First-principles data

Formula & Space group & System & Method & Remark & Result & measured \\
\hline
defect chalcopyrite zinc gallium selenide & I-4, #82 & point defect In(Zn), 1 in 5 & HSE06 & doubtful: it includes the strain energy of another functional's geometry & substitution energy 1.78 eV & - \\
MgGeP2 & I-42d & Pd substituting for Mg, 1 in 8 & r²SCAN+rVV10 & doubtful: it includes the strain energy of another functional's geometry & substitution energy 1.54 eV & - \\
mullite-type Bi2Al4O9 & - & point defect Ge(Bi), 1 in 4 & HSE06 & - & lattice constant a 7.753 Å; lattice constant b 8.016 Å; lattice constant c 5.701 Å; mean distance from the doped site to its 4 nearest neighbours 1.935 Å; change in volume per atom -1.046 % & - \\
pyrite-type PbO2 & Pa-3 & (001) surface, 10.8 Å film & HSE06 & - & calculated smallest direct gap 1.031 eV & - \\
ordered Mg0.4Cd0.4Hg0.2Te (100) & Imm2, #44 & 9.2 Å film & PBEsol & - & electron affinity 3.82 eV & - \\
RuCo5Cu2 & P-6m2 & - & mBEEF & - & density of states within about 0.4 eV of the Fermi level 0.828 states/eV per atom; spin polarisation near the Fermi level -45.09 %; largest spin moment on one atom 1.826 μB & - \\
Ba2NiCu intermetallic & R3m, #160 & neutral point defect V(Cu), 28-atom cell, from the pure elements & MS-PBEl & doubtful: it includes the strain energy of another functional's geometry & formation energy 0.35 eV & - \\
Cs2NaLiGe2F12 & C2 & - & DD-r²SCANH & - & calculated band gap 12.38 eV & - \\
ZrNiGe & P63mc & - & PBEsol & - & density of states within about 0.2 eV of the Fermi level 0.268 states/eV per atom & - \\
CoAg3Cu4 intermetallic & R3m, #160 & point defect Zn(Cu) (next to 6 Ag and 6 Cu), 6.25% Zn & PBEsol & - & lattice constant a 2.687 Å; lattice constant c 51.66 Å; mean distance from the doped site to its 12 nearest neighbours 2.704 Å; change in volume per atom 0.517 % & - \\
ordered Ca5N2Se1.5S0.5 & P1, #1 & - & SevenNet-0 (machine-learned potential) & - & bulk modulus 56 GPa & - \\
ordered Ge0.2Si0.8 & I41/a, #88 & neutral point defect V(Ge), 40-atom cell & HSE06 & doubtful: the run may have ended in a false, metastable or unconverged electronic or spin state & calculated widest gap near the Fermi level 0.519 eV; calculated gap between filled and empty levels 0.000 eV & Ge0.2Si0.8 (alloy, amorphous): optical gap = 1.62 eV (film, hydrogenated (a-Si1-xGex:H), glow discharge) \\
PrTeCl & P4/nmm, #129 & point defect Se(Cl), 12.5% Se & PBEsol & doubtful & net spin moment of the cell 15.14 μB; largest spin moment on one atom 2.001 μB & - \\
FeNiSnO4 (iron nickel tin oxide) & Imma, #74 & point defect Cu(Fe), 1 in 4 & r²SCAN+rVV10 & - & substitution energy 0.75 eV & - \\
AgCuHgSnTe4 & I-4, #82 & neutral point defect V(Sn), 32-atom cell & r2SCAN & - & mean outward shift of the defect site's first shell of neighbours -0.308 Å; largest shift of a host atom 0.415 Å & - \\
Pd9CuBi2 intermetallic & P4/mmm, #123 & point defect Pb(Bi), 1 in 4 & HSE06 & - & density of states within about 0.4 eV of the Fermi level 0.486 states/eV per atom & - \\